Computed values

Q: What does r2SCAN give for Sn2Au2Sr (I4/mmm, no. 139) (lattice fixed to that of SrAu2Al2)?
A: The calculated bandgap is 0.0 eV.

Q: What does HSE06+D3(BJ) give for Sn2TiSe6 (C2/m, no. 12)?
A: The calculated bandgap is 0.5 eV.

Task: estimate the HSE12s result for V2S3Te (P3m1, no. 156).
Answer: maximum spin magnetic moment on a single atom 1.761 μ_B

Task: estimate the r2SCAN result for TiMgBaSe4 (P4/nbm, no. 125).
Answer: atomic volume 32 Å³ per atom

Q: What does HISS give for Cd2AsCl (I-42d) (remark: without LO-TO splitting)?
A: The ω_max(Γ) is 254 cm-1.

Q: What does revTPSS give for Mo2CaSrO8 (I-4, no. 82) (remark: doubtful: it includes the strain energy of another functional's geometry)?
A: The formation energy per atom is -2.5 eV/atom.

Q: What does PBEsol give for Bi2Pt2Pd (R-3m, no. 166) (-2% isotropic strain within the (0001) plane)?
A: The DOS near E_F (about ±0.2 eV) is 0.419 states/eV per atom, the elastic strain energy is 8.741 meV per atom and the average in-plane normal stress (+ tensile, − compressive) is -3.273 GPa.

Q: What does PBEsol give for SnHgS (Pmn2_1, no. 31) (remark: without LO-TO splitting)?
A: The ω_max(Γ) is 247 cm-1.

Task: estimate the PBEsol result for AlInSrTeSe3 (Aem2, no. 39).
Answer: atomic volume 29 Å³ per atom

Q: What does r2SCAN give for IrN2 (P2_1/c, no. 14) (-2.4% strain applied along the [010] axis)?
A: The lowest zone-centre optic mode frequency (negative when imaginary) is 179.1 cm-1.

Q: What does r2SCAN give for Sn2GeSi5 (Cmm2, no. 35)?
A: The formation energy per atom is 0.1 eV/atom.

Q: What does BEEF-vdW give for TaZrC2 (P4mm, no. 99)?
A: The DOS near E_F (about ±0.4 eV) is 0.279 states/eV per atom.